Computed values

Compound	System	Functional	Result
transition state in the aqueous cleavage of the Ge-Ge bond of GeH2(GeH3)-GeH3 (a cluster model of germanium) by HF	1 further explicit water, etchant at 1 mol/L, direct path with no adduct; at this point: Ge-F forms, Ge-Ge breaks and H transfer	B3LYP-D4/C-PCM	Ge–Ge(leaving group) distance 2.771 angstrom; imaginary frequency magnitude 814 cm-1; r(Ge–F, forming) 2.859 angstrom; forming bond–leaving group bond angle 66 °
second intermediate in the aqueous cleavage of the Ge-Ge bond of Ge(OH)3-GeH3 (a cluster model of germanium) by acid hydrolysis with H3O⁺	3 further explicit waters, etchant at 1 mol/L, associative path; at this point: with the bond broken and a new group on the center	B3LYP-D4/C-PCM	Ge–Ge(leaving group) distance 4.236 angstrom
the second intermediate in the aqueous cleavage of the Ge-Ge bond of Ge(OH)3-GeH3 (a cluster model of germanium) by HF2⁻ with NH4⁺	3 further explicit waters, etchant at 1 mol/L, its parts already together, associative path; at this point: with the bond broken and a new group on the center	B3LYP-D4/C-PCM	Ge–Ge(leaving group) distance 4.192 angstrom; new-bond length d(Ge–F) 1.761 angstrom; angle θ between the newly formed bond and the bond to the leaving group (LG) 85 °
third transition state in the aqueous cleavage of the Ge-Ge bond of Ge(OH)2F-GeH3 (a cluster model of germanium) by HF	3 further explicit waters, etchant at 1 mol/L, associative path; at this point: 2 H transfers	B3LYP-D4/C-PCM	Ge–Ge(leaving group) distance 4.242 angstrom; imaginary frequency magnitude 720 cm-1